{"formula": "K2Nb2O5F", "sg": "P4/mmm", "xc": "r2SCAN meta-GGA", "volume [Å³/atom]": 13}